Calculated properties

- bare W(110) versus amorphous Si$_{3}$N$_{4}$ with 4.3 NH$_{2}$ and 4.3 NH per nm², initial uptake of triethylaluminium after the inhibitor aniline (100 Pa; a layer with a one-molecule gap in each cell wherever it stays), precursor partial pressure 10 Pa: transition-state theory on optB88-vdW//r2SCAN+rVV10 (no better than guessing on published processes) (remark: r2SCAN+rVV10 missed its lab check on sticking probabilities; first steps on ideal surfaces, not a film's selectivity; one patch of a glass that a learned potential made; the slab has a lower form; this approach missed its lab check on selectivity; uptake on W(110) may be too high) log10 of the uptake rate on W(110) over that on Si3N4 (150 °C) 0.0, log10 of the uptake rate on W(110) over that on Si3N4 (250 °C) 0.1, log10 of the uptake rate on W(110) over that on Si3N4 (350 °C) 0.6
- LaNi$_{2}$Si in #166, r²SCAN geometry: HSE06 + Boltzmann transport with a constant mean free path (remark: the same calculation in r2SCAN missed its lab check; so anisotropic that a polycrystal's value can lie far from the mean) ordinary weak-field Hall coefficient at 295 K (negative if electron-like) (field along a) 1.84 ×10⁻¹⁰ m³/C, ordinary weak-field Hall coefficient at 295 K (negative if electron-like) (field along c) 3.35 ×10⁻¹⁰ m³/C, ordinary weak-field Hall coefficient at 295 K (negative if electron-like) (averaged over directions) 2.34 ×10⁻¹⁰ m³/C